Simulation summary

formula	system	method	remark	result
bond-breaking step that turns adsorbed CH3CH(CH2)CH3 into adsorbed CH3C(CH2)CH3 plus hydrogen adatom on Al/Rh-terminated RhAl(110)	-	RPBE//rev-vdW-DF2	-	ETS − EIS, with the adsorbed reactant as initial state 0.62 eV
the reaction Al(CH3)2Cl2* → Al(CH3)Cl2* + CH3* on Al-terminated Al3Ta(110)	-	optB88-vdW//rev-vdW-DF2	the same calculation in rev-vdW-DF2 missed its lab check; a lower path, on which other bonds change too, may exist	ETS − EIS, with the adsorbed reactant as initial state 1.10 eV
dissociation of adsorbed cyclo[CH(SiCl2)CHCHCHCH] into adsorbed Cp and adsorbed SiCl2 on Ru/Si-terminated CsCl-type RuSi(110)	-	rev-vdW-DF2	this method missed its lab check	ETS − EIS, with the adsorbed reactant as initial state 0.98 eV
elementary step cyclo[CH(O)CHCH2CHCHCH]* → cyclo[CH(O)CHCHCHCHCH]* + H* on the Ir(111) surface	-	RPBE//rev-vdW-DF2	-	ETS − EIS, with the adsorbed reactant as initial state 0.77 eV
bond-breaking step that turns adsorbed HfNBr2 into adsorbed HfNBr plus bromine adatom on Hf/N-terminated HfN(100)	-	rev-vdW-DF2	this method missed its lab check; the program warned about an electronic state	ETS − EIS, with the adsorbed reactant as initial state 0.88 eV
decomposition of surface-bound HCOOH to surface-bound CHOH and O on Rh(111) with 9.9 coadsorbed CO per nm²	slab cell with a surface area of 1.01 nm²	optB88-vdW//rev-vdW-DF2	the same calculation in rev-vdW-DF2 missed its lab check on clean surfaces' barriers; the barrier may be too high, as the path starts above the reactants' lowest state	ETS − EIS, with the adsorbed reactant as initial state 2.02 eV; reverse activation energy relative to the separately adsorbed products 0.94 eV; transition-state energy referenced to the vapour-phase reactant 1.05 eV
elementary step cyclo[C(CH2CH3)(O)CCHCHCHCH]* → cyclo[C(CH2CH3)(O)CCCHCHCH]* + H* on the Mo(321) surface	-	rev-vdW-DF2	this method missed its lab check	ETS − EIS, with the adsorbed reactant as initial state 0.68 eV
bond-breaking step that turns adsorbed SiI3CH2CHCH2 into adsorbed SiI2CH2CHCH2 plus iodine adatom on Co/Si-terminated CoSi(100)	-	r²SCAN+rVV10//rev-vdW-DF2	the same calculation in rev-vdW-DF2 missed its lab check; the slab's lower magnetic state isn't used	ETS − EIS, with the adsorbed reactant as initial state 0.25 eV; transition-state energy referenced to the vapour-phase reactant -2.41 eV